Q: What does MACE-MPA-0 (machine-learned potential) give for the Au2Ag3(010) surface in No. 71 (4.1 Å thin film)?
A: The surface energy γ is 0.83 J m⁻².

Task: estimate the DFT-r2SCAN result for the Eu2H3Br(11-20) surface in No. 164 (7.9 Å thin film) (remark: doubtful: it includes the strain energy of another functional's geometry).
Answer: surface energy γ 0.59 J m⁻²

Task: estimate the DFT-PBEsol result for the Ca4Mg(001) surface in No. 114 (7.7 Å thin film).
Answer: surface energy γ 0.62 J m⁻²

Task: estimate the DFT-HSE06 result for the Pt2CuIn4(10-11) surface in No. 166 (3.7 Å thin film) (remark: doubtful: it includes the strain energy of another functional's geometry).
Answer: surface energy γ 0.76 J m⁻²

Q: What does DFT-r2SCAN give for the (010) surface of PtPdTe2Se2 in Pc (6.5 Å film)?
A: The surface energy γ is 0.16 J m⁻².

Q: What does DFT-r2SCAN give for the α-cristobalite SiO2(001) surface (5.3 Å thin film)?
A: The surface energy γ is 2.23 J m⁻².
When SiO2 (amorphous) is measured, the mean surface energy is 0.26 J/m² (296 K, total surface energy, anhydrous, heat of solution).

Q: What does DFT-r2SCAN give for the FePt2(001) surface in No. 139 (17.0 Å thin film)?
A: The surface energy γ is 1.60 J m⁻².

Task: estimate the DFT-r2SCAN result for the (001) surface of AgNiO2 in C2/c (9.9 Å film).
Answer: surface energy γ 0.67 J m⁻²